Computed values

## Si–O bond cleavage in Si(OH)$_{2}$F-OSiH$_{3}$ (a cluster model of SiO$_{2}$) by F⁻ in aqueous solution, 1 explicit waters beyond the reactants, c(etchant) = 1 mol/L, associative
r2SCAN-D4/SMD//B3LYP-D4 results
remark: this method missed its lab check; with so few waters the separated reactants lie too high, so the etchant seems too reactive
free energy of the pre-reaction complex with respect to the isolated reactants at 25 °C: -34.9 kJ mol⁻¹
ΔG‡(TS1) vs. separated reactants (Si–F formation, 25 °C): -15.7 kJ mol⁻¹
Gibbs free energy change for forming the intermediate adduct from the separated reactants at 25 °C: -43.8 kJ mol⁻¹
G(TS2) − G(separated reactants) for Si–O bond breaking with H transfer at 25 °C: 10.2 kJ mol⁻¹
relative free energy of the product complex (PC) at 25 °C, with the sum of the isolated reactants set to zero: -34.7 kJ mol⁻¹

## Hf$_{0.5}$Zr$_{0.5}$O$_{2}$ + 12.5 at.% Al (cation basis), orthorhombic Pbca, antipolar, with 3.12% of O sites empty to balance the dopant charge, epitaxially strained to the (111) plane of the polar phase at +2% biaxial strain, in its own lowest-energy orientation, single Hf$_{14}$Zr$_{14}$Al$_{4}$O$_{62}$ SQS
r2SCAN+rVV10 results
average Bader charge of Al: 2.59 e
average Bader charge of Hf: 2.72 e
average Bader charge of Zr: 2.69 e
average Bader charge of O: -1.39 e

## NH$_{2}$ adsorbate on the Mo(321) slab with a pre-existing adlayer of 2.4 Cp rings/nm², simulation cell of 1.67 nm² in the surface plane
rev-vdW-DF2 results
remark: the layer rearranges into a lower form than its reference
Bader charge on the adsorbate (net): -0.53 e
change in surface work function after adsorption: -0.10 eV
highest adsorbate normal-mode frequency (harmonic approximation): 3407 cm-1

## gaseous MoCl2I, name: dichloroiodomolybdenum
binary-encounter-Bethe (BEB) theory on G0W0 levels//ωB97X-D3(BJ) results
remark: not checked against measurements
⟨σ$_{ion}$ v⟩ for Maxwellian electrons at kT_e = 2 eV: 6.3e-16 m³/s
⟨σ$_{ion}$ v⟩ for Maxwellian electrons at kT_e = 3 eV: 4.9e-15 m³/s
⟨σ$_{ion}$ v⟩ for Maxwellian electrons at kT_e = 5 eV: 3e-14 m³/s
⟨σ$_{ion}$ v⟩ for Maxwellian electrons at kT_e = 10 eV: 1.4e-13 m³/s

## AlTiN$_{2}$ [I4$_{1}$/amd, tetragonal], Nb interstitial defect, ordered phase of the alloy
optB86b-vdW on r2SCAN geometries results
remark: not checked against measurements; it pushes an atom of Al off its site
E$_{sol}$(Nb) vs. bulk Nb: 8.30 eV

## excess Co atom in non-crystalline Al$_{3}$O$_{3}$N, q = 0, ensemble mean over amorphous models, lowest-energy site in each
r²SCAN results
remark: this method missed its lab check; a learned potential made the glass
d$_{min}$(Co–X), X = any neighbouring atom: 1.89 Å

## 4H-SiC [P6$_{3}$mc, hexagonal], antisite Si on the C sublattice neighboring a vanadium dopant on a Si site, 4H polytype, charge 0, spin 1/2, on the quasi-cubic site of C and the quasi-cubic site of Si, about C1 symmetry, nucleus: V with 4 C at 1.90 to 2.40 Å and 2 Si at 2.28 to 2.61 Å, part of the defect and with the most spin
HSE06 results
remark: not checked against measurements
quadrupole coupling constant e²qQ/h for ⁵¹V: 3.88 MHz
asymmetry of the EFG tensor: 0.70

## c-Si, Al on a lattice site neighboring S on a lattice site, ground-state structure at each charge state q
r²SCAN results
relaxation volume at charge +1, Fermi level at the top of the valence band: 3.8 Å3
relaxation volume ΔV$_{rel}$ of the +1 charge state, Fermi energy at the conduction band edge: 1.0 Å3
formation energy shift per percent of tensile biaxial (001) strain, q = +1, at E$_{F}$ = E$_{V}$: -29 meV/%
dE_f/dε for uniaxial stress ∥ [110] (ε > 0 in tension, q = +1, E$_{F}$ = E$_{VBM}$, min. over orientations): -17 meV/%
strain coefficient of the formation energy (tension positive) for uniaxial loading along [110] with free lateral relaxation, most positive over orientations, charge +1, Fermi level at E$_{V}$: -10 meV/%

## O/Ru(10$\bar{1}$0) at a coverage of 17.4 atoms/nm², recoil ejection of O from the surface, O recoil perpendicular to and away from the surface, outermost site, 2 O–Ru surface bonds, cell area 0.92 nm², 0 K
r²SCAN results
mean O–Ru anchoring bond length, pre-kick: 1.85 Å
Bader partial charge on the recoil oxygen atom before it is kicked: -0.75 e
avg. Bader charge (bonded Ru neighbors, pre-kick): 1.27 e

## COOH adsorbed on Rh(111) precovered with 1.9 (EtCp) per nm², 1.57 nm² cell
rev-vdW-DF2 results
nearest surface Rh distance from adsorbate O: 2.22 Å
nearest surface Rh distance from adsorbate C: 1.96 Å
largest O-C bond length inside the adsorbate: 1.35 Å
intramolecular O–H bond length of the adsorbed species: 0.98 Å

## reaction in water of the OH⁻ anion with the silicon nitride model compound SiF$_{3}$-NHSiH$_{3}$ to break the Si–N bond, no added explicit waters, c(etchant) = 1 mol dm⁻³, via an associative pathway
r2SCAN-D4/SMD//B3LYP-D4 results
remark: this method missed its lab check; with so few waters the barrier may be far off; ωB97M-V's Si-N barriers are far below those from measured etch rates
free energy of activation ΔG$_{act}$ (25 °C, max. rise from reactants or any prior minimum): 104.5 kJ mol⁻¹
log10 of the reaction rate per bond in 1/s from the Eyring equation at 25 °C with 1 M etchant: -5.5

## C-type Y$_{2}$O$_{3}$, Zr dopant on an Y site neighboring a Zr dopant on an Y site, charge 0, on the Y site with 6 O at 2.25 to 2.33 Å, atom: Zr with 6 O at 2.10 to 2.72 Å, part of the defect
PBEsol ΔSCF on r2SCAN geometries results
remark: such values missed their lab check, which had only other elements
Zr 3d core-level binding energy shift relative to substitutional Zr on the Y site in charge state +1: -1.30 eV